Calculated properties

| Formula | System | Functional | Remark | O 1s binding energy shift in the initial-state approximation, relative to the O mean in the pristine film [eV] | Defect-induced initial-state shift in the O 1s binding energy of the same atom [eV] |
|---|---|---|---|---|---|
| In<sub>2</sub>O<sub>3</sub> (amorphous) | O atom (bonded to 4 In; 3.98 Å from the defect) at an O vacancy holding one H (charge +1; as H on metal; the missing O was bonded to 4 In; nearest metals In at 2.1 Å, In at 2.1 Å, In at 2.4 Å, In at 2.5 Å and In at 3.5 Å) | r²SCAN | not checked against measurements; a learned potential made the glass; without the cell's charged background, about 0.2 eV higher per unit of positive charge; with the core hole its sign may differ | 0.07 | 0.02 |
| a-InGaO (In:Ga = 1:5) | O atom (bonded to 1 In and 2 Ga; 3.32 Å from the defect) at interstitial H (charge -1; as a hydroxyl; nearest metals Ga at 2.6 Å, Ga at 2.7 Å, Ga at 2.8 Å, Ga at 2.9 Å and Ga at 3.0 Å) | r²SCAN | not checked against measurements; a learned potential made the glass; metals trap two of the electrons, and in HSE06 such forms are almost never as stable as charge +1; includes a lasting rearrangement of the glass; without the cell's charged background, about 0.2 eV higher per unit of positive charge; with the core hole its sign may differ | -0.53 | -0.51 |
| a-GaZnO (Ga:Zn = 1:5) | O atom (bonded to 1 Ga and 3 Zn; 3.15 Å from the defect) at an O vacancy holding one H (charge +1; as H on metal; the missing O was bonded to 4 Zn; nearest metals Zn at 1.9 Å, Zn at 2.0 Å, Zn at 2.0 Å, Zn at 2.4 Å and Zn at 3.1 Å) | r²SCAN | not checked against measurements; a learned potential made the glass; without the cell's charged background, about 0.2 eV higher per unit of positive charge; with the core hole its sign may differ | 0.11 | -0.11 |
| a-In–Ga–Zn–O with cation ratio In:Ga:Zn = 1:4:1 | O atom (bonded to 1 In and 2 Ga; 3.98 Å from the defect) at interstitial H (charge -1; as H on metal; nearest metals Ga at 1.8 Å, In at 1.9 Å, Ga at 2.2 Å, Ga at 3.2 Å and Ga at 3.3 Å) | r²SCAN | not checked against measurements; a learned potential made the glass; usually not the lowest form at this charge; includes a lasting rearrangement of the glass; without the cell's charged background, about 0.2 eV higher per unit of positive charge; with the core hole its sign may differ | -0.18 | 0.31 |
| a-InGaO (In:Ga = 1:2) | O atom (bonded to 2 In and 1 Ga; 2.99 Å from the defect) at an O vacancy (charge +2; the missing O was bonded to 3 In and 1 Ga; nearest metals Ga at 2.3 Å, In at 2.3 Å, In at 2.4 Å, In at 2.7 Å and Ga at 2.9 Å) | r²SCAN | not checked against measurements; a learned potential made the glass; without the cell's charged background, about 0.2 eV higher per unit of positive charge; with the core hole its sign may differ | -0.10 | -0.05 |
| a-GaZnO (Ga:Zn = 5:1) | O atom (bonded to 3 Ga; 2.74 Å from the defect) at interstitial H (charge +1; as a hydroxyl; nearest metals Ga at 2.3 Å, Zn at 2.4 Å, Zn at 2.8 Å, Ga at 3.0 Å and Ga at 3.3 Å) | r²SCAN | not checked against measurements; a learned potential made the glass; without the cell's charged background, about 0.2 eV higher per unit of positive charge; with the core hole its sign may differ | 0.02 | 0.47 |
| a-In–Ga–Zn–O with cation ratio In:Ga:Zn = 2:1:1 | O atom (bonded to 2 In and 2 Zn; 2.89 Å from the defect) at an O vacancy holding one H (charge -1; as H on metal; the missing O was bonded to 2 In and 1 Ga; nearest metals In at 2.0 Å, In at 2.1 Å, Ga at 2.1 Å, Zn at 2.7 Å and Zn at 3.2 Å) | r²SCAN | not checked against measurements; a learned potential made the glass; it may ionize in a larger cell; metals trap two of the electrons, and in HSE06 such forms are almost never as stable as charge +1; without the cell's charged background, about 0.2 eV higher per unit of positive charge; with the core hole its sign may differ | 0.28 | 0.07 |
| a-In–Ga–Zn–O with cation ratio In:Ga:Zn = 1:2:1 | O atom (bonded to 2 Ga and 1 Zn; 3.11 Å from the defect) at an O vacancy holding one H (charge +1; as H on metal; the missing O was bonded to 1 In and 2 Ga; nearest metals Ga at 1.7 Å, In at 2.7 Å, Ga at 2.9 Å, Ga at 3.0 Å and Zn at 3.1 Å) | r²SCAN | not checked against measurements; a learned potential made the glass; without the cell's charged background, about 0.2 eV higher per unit of positive charge; with the core hole its sign may differ | 0.29 | -0.19 |
| amorphous Ga-Zn oxide (Ga:Zn = 1:2) | O atom (bonded to 2 Ga and 1 Zn; 3.23 Å from the defect) at interstitial H (charge +1; as a hydroxyl; nearest metals Ga at 2.3 Å, Zn at 2.4 Å, Ga at 2.4 Å, Ga at 2.6 Å and Zn at 2.7 Å) | r²SCAN | not checked against measurements; a learned potential made the glass; without the cell's charged background, about 0.2 eV higher per unit of positive charge; with the core hole its sign may differ | 0.40 | 0.18 |
| amorphous In-Ga oxide (In:Ga = 2:1) | O atom (bonded to 3 In and 1 Ga; 2.77 Å from the defect) at an O vacancy holding one H (charge -1; as H on metal; the missing O was bonded to 1 In and 2 Ga; nearest metals Ga at 1.8 Å, Ga at 2.0 Å, In at 2.4 Å, Ga at 2.8 Å and In at 3.1 Å) | r²SCAN | not checked against measurements; a learned potential made the glass; it may ionize in a larger cell; metals trap two of the electrons, and in HSE06 such forms are almost never as stable as charge +1; without the cell's charged background, about 0.2 eV higher per unit of positive charge; with the core hole its sign may differ | 0.39 | 0.14 |
| a-InGaZnO<sub>4</sub> (low density, 5.53 g/cc) | O atom (bonded to 2 In and 1 Ga; 2.78 Å from the defect) at an O vacancy with one H 3.2 Å away (charge -1; as H on metal; the missing O was bonded to 3 In and 1 Ga; the metals nearest to the vacant site are Zn at 1.4 Å, In at 1.8 Å, In at 2.3 Å, Ga at 3.0 Å and Ga at 3.5 Å) | r²SCAN | not checked against measurements; a learned potential made the glass; metals trap two of the electrons, and in HSE06 such forms are almost never as stable as charge +1; includes a lasting rearrangement of the glass; without the cell's charged background, about 0.2 eV higher per unit of positive charge; with the core hole its sign may differ | -0.16 | 0.07 |
| a-In–Ga–Zn–O with cation ratio In:Ga:Zn = 10:1:1 | O atom (bonded to 4 In; 3.03 Å from the defect) at an O vacancy with one H 2.7 Å away (charge -1; as H on metal; the missing O was bonded to 3 In; the metals nearest to the vacant site are Ga at 1.6 Å, In at 2.1 Å, In at 2.1 Å, In at 2.2 Å and In at 3.9 Å) | r²SCAN | not checked against measurements; a learned potential made the glass; it may ionize in a larger cell; metals trap two of the electrons, and in HSE06 such forms are almost never as stable as charge +1; without the cell's charged background, about 0.2 eV higher per unit of positive charge; with the core hole its sign may differ | 0.09 | 0.14 |
| a-In–Ga–Zn–O with cation ratio In:Ga:Zn = 2:3:1 | O atom (bonded to 1 In, 1 Ga and 1 Zn; 2.18 Å from the defect) at interstitial H (charge +1; as a hydroxyl; nearest metals Zn at 2.5 Å, In at 2.7 Å, Zn at 2.7 Å, In at 2.8 Å and Ga at 3.1 Å) | r²SCAN | not checked against measurements; a learned potential made the glass; includes a lasting rearrangement of the glass; without the cell's charged background, about 0.2 eV higher per unit of positive charge; with the core hole its sign may differ | -0.08 | 0.15 |
| amorphous In-Ga oxide (In:Ga = 3:1) | O atom (bonded to 4 In; 4.00 Å from the defect) at an O vacancy (charge +2; the missing O was bonded to 3 In and 1 Ga; nearest metals In at 1.9 Å, In at 2.2 Å, Ga at 2.4 Å, In at 2.6 Å and In at 3.3 Å) | r²SCAN | not checked against measurements; a learned potential made the glass; without the cell's charged background, about 0.2 eV higher per unit of positive charge; with the core hole its sign may differ | 0.21 | 0.51 |
| a-In–Ga–Zn–O with cation ratio In:Ga:Zn = 1:1:2 | O atom (bonded to 2 In, 1 Ga and 1 Zn; 2.86 Å from the defect) at an O vacancy (charge +2; the missing O was bonded to 2 In and 2 Zn; nearest metals Zn at 2.3 Å, In at 2.3 Å, In at 2.4 Å, Zn at 2.9 Å and Zn at 3.2 Å) | r²SCAN | not checked against measurements; a learned potential made the glass; includes a lasting rearrangement of the glass; without the cell's charged background, about 0.2 eV higher per unit of positive charge; with the core hole its sign may differ | 0.45 | 0.46 |
| amorphous In-Ga-Zn oxide (In:Ga:Zn = 5:1:6) | O atom (bonded to 1 In and 3 Zn; 3.01 Å from the defect) at an O vacancy holding one H (charge -1; as H on metal; the missing O was bonded to 2 In and 1 Ga; nearest metals Ga at 1.6 Å, In at 1.7 Å, In at 2.4 Å, Zn at 3.3 Å and Zn at 3.7 Å) | r²SCAN | not checked against measurements; a learned potential made the glass; it may ionize in a larger cell; metals trap two of the electrons, and in HSE06 such forms are almost never as stable as charge +1; without the cell's charged background, about 0.2 eV higher per unit of positive charge; with the core hole its sign may differ | -0.38 | -0.27 |
| a-GaZnO (Ga:Zn = 1:1) | O atom (of a hydroxyl; neighbours Ga at 1.88 Å (which has 4 O), Zn at 1.99 Å (4 O); H at 0.985 Å; 0.99 Å from the defect) at interstitial H (charge -1; as a hydroxyl; nearest metals Zn at 2.4 Å, Ga at 2.5 Å, Ga at 2.6 Å, Zn at 2.6 Å and Ga at 2.9 Å) | r²SCAN | not checked against measurements; a learned potential made the glass; metals trap two of the electrons; without the cell's charged background, about 0.2 eV higher per unit of positive charge; with the core hole its sign may differ | 0.45 | 0.54 |
| a-In–Ga–Zn–O with cation ratio In:Ga:Zn = 3:1:2 | O atom (bonded to 2 In, 1 Ga and 1 Zn; 3.14 Å from the defect) at interstitial H (charge -1; as a hydroxyl; nearest metals Zn at 2.4 Å, Zn at 2.5 Å, Ga at 2.9 Å, Ga at 3.2 Å and In at 3.3 Å) | r²SCAN | not checked against measurements; a learned potential made the glass; it may ionize in a larger cell; metals trap two of the electrons, and in HSE06 such forms are almost never as stable as charge +1; includes a lasting rearrangement of the glass; without the cell's charged background, about 0.2 eV higher per unit of positive charge; with the core hole its sign may differ | -0.13 | -0.23 |
| a-GaZnO (Ga:Zn = 2:1) | O atom (bonded to 2 Ga and 1 Zn; 3.82 Å from the defect) at interstitial H (charge +1; as a hydroxyl; nearest metals Ga at 2.4 Å, Zn at 2.5 Å, Zn at 2.6 Å, Ga at 2.7 Å and Ga at 3.0 Å) | r²SCAN | not checked against measurements; a learned potential made the glass; includes a lasting rearrangement of the glass; without the cell's charged background, about 0.2 eV higher per unit of positive charge; with the core hole its sign may differ | -0.30 | -0.03 |
| a-In–Ga–Zn–O with cation ratio In:Ga:Zn = 2:1:3 | O atom (bonded to 4 Zn; 2.26 Å from the defect) at interstitial H (charge +1; as a hydroxyl; nearest metals Zn at 2.2 Å, Zn at 2.4 Å, Zn at 2.4 Å, Zn at 2.5 Å and Zn at 3.2 Å) | r²SCAN | not checked against measurements; a learned potential made the glass; includes a lasting rearrangement of the glass; without the cell's charged background, about 0.2 eV higher per unit of positive charge; with the core hole its sign may differ | 0.03 | 0.28 |
| a-In–Ga–Zn–O with cation ratio In:Ga:Zn = 1:3:2 | O atom (bonded to 1 In, 1 Ga and 1 Zn; to 1 In, 1 Ga and 2 Zn without the defect; 2.56 Å from the defect) at an O vacancy with one H 2.5 Å away (charge -1; as H on metal; the missing O was bonded to 2 In, 1 Ga and 1 Zn; the metals nearest to the vacant site are In at 1.8 Å, In at 1.9 Å, Ga at 2.3 Å, Zn at 2.5 Å and Zn at 3.7 Å) | r²SCAN | not checked against measurements; a learned potential made the glass; metals trap two of the electrons, and in HSE06 such forms are almost never as stable as charge +1; without the cell's charged background, about 0.2 eV higher per unit of positive charge; with the core hole its sign may differ | -0.30 | 0.23 |
| a-InGaO (In:Ga = 1:1) | O atom (bonded to 3 In and 1 Ga; 3.34 Å from the defect) at an O vacancy holding one H (charge +1; as H on metal; the missing O was bonded to 3 In and 1 Ga; nearest metals In at 2.0 Å, In at 2.1 Å, Ga at 2.4 Å, In at 2.6 Å and In at 3.8 Å) | r²SCAN | not checked against measurements; a learned potential made the glass; without the cell's charged background, about 0.2 eV higher per unit of positive charge; with the core hole its sign may differ | 0.37 | 0.01 |
| amorphous In-Ga-Zn oxide (In:Ga:Zn = 3:1:1) | O atom (bonded to 2 In and 1 Ga; 2.95 Å from the defect) at an O vacancy holding one H (charge +1; as H on metal; the missing O was bonded to 2 In, 1 Ga and 1 Zn; nearest metals Ga at 1.7 Å, In at 2.2 Å, In at 2.3 Å, Zn at 2.7 Å and Ga at 3.2 Å) | r²SCAN | not checked against measurements; a learned potential made the glass; includes a lasting rearrangement of the glass; without the cell's charged background, about 0.2 eV higher per unit of positive charge; with the core hole its sign may differ | -0.06 | -0.14 |
| a-InZnO (In:Zn = 1:5) | O atom (bonded to 4 Zn; 2.90 Å from the defect) at an O vacancy holding two H (charge +2; as one H on metal and a hydroxyl; the missing O was bonded to 4 Zn; nearest metals Zn at 1.9 Å, Zn at 2.0 Å, Zn at 2.2 Å, Zn at 2.4 Å and Zn at 2.7 Å) | r²SCAN | not checked against measurements; a learned potential made the glass; without the cell's charged background, about 0.2 eV higher per unit of positive charge; with the core hole its sign may differ | 0.40 | -0.04 |
| a-InZnO (In:Zn = 5:1) | O atom (bonded to 3 In; 3.75 Å from the defect) at an O vacancy (charge 0; the missing O was bonded to 2 In and 2 Zn; nearest metals In at 1.6 Å, Zn at 1.9 Å, In at 2.2 Å, Zn at 2.7 Å and In at 3.8 Å) | r²SCAN | not checked against measurements; a learned potential made the glass; it may ionize in a larger cell; with the core hole its sign may differ | -0.43 | 0.08 |
| a-In–Ga–Zn–O with cation ratio In:Ga:Zn = 3:2:1 | O atom (bonded to 2 In and 1 Ga; 2.35 Å from the defect) at interstitial H (charge -1; as a hydroxyl; nearest metals Ga at 2.4 Å, Ga at 2.5 Å, In at 2.6 Å, In at 2.9 Å and Ga at 3.3 Å) | r²SCAN | not checked against measurements; a learned potential made the glass; metals trap two of the electrons, and in HSE06 such forms are almost never as stable as charge +1; without the cell's charged background, about 0.2 eV higher per unit of positive charge; with the core hole its sign may differ | -0.82 | 0.10 |
| a-InZnO (In:Zn = 2:1) | O atom (bonded to 3 In and 1 Zn; 3.25 Å from the defect) at an O vacancy holding one H (charge +1; as H on metal; the missing O was bonded to 3 In; nearest metals In at 2.0 Å, In at 2.3 Å, In at 3.4 Å, In at 3.6 Å and In at 3.8 Å) | r²SCAN | not checked against measurements; a learned potential made the glass; without the cell's charged background, about 0.2 eV higher per unit of positive charge; with the core hole its sign may differ | 0.03 | -0.04 |